| Compound | Theory | Remark | Energy of reaction with all species adsorbed separately [eV] |
|---|---|---|---|
| dissociation of adsorbed CH3CCCCH2 into adsorbed CH2CCCCH2 and adsorbed H on the Ru/Si-terminated (110) surface of CsCl-type RuSi | optB88-vdW//rev-vdW-DF2 | not checked against measurements | 0.38 |